Simulation summary

Sm4O4Se3 (100) (Amm2) by r²SCAN+rVV10 (remark: a learned potential puts a cut that couldn't be used 0.13 J/m² lower; 4f levels left out) -> semilocal electron affinity χ = E_vac − EC 3.38 eV, E_vac − E_VBM (semilocal DFT) 5.00 eV
Ag2SnTe3 (silver tin telluride) (Cc) by r²SCAN+rVV10 -> calculated bandgap 0.0 eV; vs measured: Ag2SnTe3 (phase not stated): band gap = 0.08 eV (electrical)
GdO2H2Cl (P21/m) by r2SCAN -> ρ 5.19 g/cc, E_compound − E_competing phases -47 meV/atom, atomisation energy per atom 4.86 eV per atom
Cr3GaC2 (chromium gallium carbide) (P63/mmc) by PBEsol -> formation enthalpy -0.1 eV per atom
HgAg2GeTe2S2 (100) (Fmm2) by r²SCAN+rVV10 (remark: perhaps lowered by a distortion) -> surface energy 0.4 J/m²
MgCu2SiSe3S (Pmn21) by the study of doping limits (r²SCAN, against HSE06's band edges) -> p-type Fermi level limit above Ev 0.19 eV, E_CBM − E_pin for n-type doping 1.45 eV
CaHf15Ti16Al16 intermetallic (P-3m1) by r2SCAN -> ρ 7.40 g/cc, E_compound − E_competing phases 57 meV/atom, atomisation energy per atom 5.10 eV per atom, electronic DOS g(EF) 0.78 per eV per atom
Ruddlesden–Popper Sr3Ti2O7 (I4/mmm), V on Ti's site by the study of a defect (r²SCAN, against HSE06's band edges) -> ΔHf of the defect at EF = E_VBM + Eg/2 in its most favorable growth limit -0.55 eV
La3OsO7 (lanthanum osmium oxide) (Cmcm) by r2SCAN -> bulk modulus 128 GPa
MgAg2Zn intermetallic (Fm-3m), (110) surface by r²SCAN+rVV10 -> work function Φ 4.4 eV
Sn2Cd2SbAs3 (C2), antimony-site silicon by a hydrogen-like model (on r²SCAN+rVV10's band mass) (remark: a hydrogen-like estimate) -> acceptor ionization energy ΔEA from the valence band edge 0.10 eV, depth ΔE of the deepest defect level from the closer of Ec and Ev 0.09 eV
Ni3(AsO4)2 (Cmce) by r²SCAN+U -> ρ 5.52 g/cc, E_compound − E_competing phases -25 meV/atom; vs measured: Ni3(AsO4)2 (monoclinic, P21/c): density = 5.37 g/cm³
Ta6BaK4Si4O26 (Amm2), silicon-site iron by r²SCAN, against HSE06's band edges -> donor ionisation energy (EC − ED) 3.15 eV, acceptor ionization energy ΔEA from the valence band edge 1.50 eV, depth ΔE of the deepest defect level from the closer of Ec and Ev 1.50 eV
Hf4CdGa10Al intermetallic (P4mm) by r²SCAN+rVV10 -> ρ 9.52 g/cc, E_compound − E_competing phases 67 meV/atom, atomisation energy per atom 4.25 eV per atom, electronic DOS g(EF) 0.23 per eV per atom
Zn3Te2Se (Cc) by r²SCAN+rVV10 -> net magnetization 0.0 μB per atom
ZrW2 intermetallic (Fd-3m), (210) surface by r2SCAN -> work function Φ 3.7 eV